Simulation summary

We ran r²SCAN on Sn$_{4}$CuAuPd$_{4}$ (Pm) (+3.6% [010] uniaxial strain, lateral dimensions fixed) and found that its density of states within about 0.2 eV of the Fermi level is 0.338 states/eV per atom, its energy relative to the unstrained cell is 11.75 meV/atom and its uniaxial stress, positive in tension is 5.240 GPa.
We ran PET-OMAD-S (machine-learned potential) on MoNb$_{6}$TaC$_{4}$ (P3m1) and found that its energy of formation is -0.51 eV/atom.
We ran LAK on RhCu5 (P-3m1) and found that its density of states within about 0.2 eV of the Fermi level is 0.525 states/eV per atom.
We ran HSE12s on SmB5C (P4mm, no. 99) and found that its density of states within about 0.2 eV of the Fermi level is 0.100 states/eV per atom, its spin polarisation near the Fermi level is 0.46 % and its largest spin moment on one atom is 5.702 μB.
When AlY$_{3}$Mg$_{2}$ (P$\bar{3}$m1) is calculated with r²SCAN, the energy of formation is -0.26 eV/atom.
We ran HSE on ordered CdS0.2Se0.2Te0.6 (R3m, no. 160) (R3m-ordered, unlike-pair fraction 21%) (remark: doubtful: it includes the strain energy of another functional's geometry) and found that its energy relative to the R3m order with 14% unlike pairs is 0.600 meV/atom.
We ran r²SCAN on BaCaCu2As2 (P-3m1) and found that its density of states within about 0.2 eV of the Fermi level is 0.098 states/eV per atom.
We ran PET-OMat-S (machine-learned potential) on Mn$_{3}$Ti$_{5}$ (P4/mmm) and found that its energy of formation is -0.22 eV/atom.